Calculated properties

Compound	Symmetry	System	Theory	Remark	Result
Ta2S5 (tantalum sulfide)	Cmmm	-	HSE06	without LO-TO splitting	highest Γ-point phonon frequency 407 cm⁻¹
LiLa2AuO2Te2	P-4m2	+0.75% isotropic strain within the (001) plane	MS-B86bl	-	volume per atom 21.9 Å3/atom
Cs5CuAs2 (cesium copper arsenide)	R-3m	-	LDA	-	volume per atom 35.1 Å3/atom
AgAl3P2Se2	P-4m2	-	PBEsol	doubtful	static dielectric constant κ 9.9
wurtzite GaAs	P63mc	-3% isotropic strain within the (11-20) plane	Tersoff (force field)	-	min. optical phonon freq. at Γ (imag. as negative) 98.90 cm⁻¹
Sr2MnTeO6	I4/m	-	EV93	not the ground state	maximum local spin moment 4.439 μ_B
TiPdCuGa intermetallic	F-43m	-	HSE06	-	elastic stiffness coefficient c44 92.74 GPa; ν_VRH 0.388
Ca4BiTe2I	I4/mmm	-	vdW-DF-cx	-	calculated band gap 0.96 eV
CaPtH4 (calcium platinum hydride)	Immm	-	AM05	-	calculated band gap 0.85 eV
SrNi2As2 (strontium nickel arsenide)	I4/mmm	-	HSE06	doubtful: it relaxed to a cell whose proportions differ from the given one's by over 8%	volume per atom 17.4 Å3/atom
ZrO2 (zirconium oxide)	C2/m	-	rigid-ion Morse (force field)	-	highest Gamma-point phonon wavenumber of the calculated cell 997.5 cm⁻¹
SrAgZnGa2 intermetallic	I-4m2	-	HSE06	-	volume per atom 21.6 Å3/atom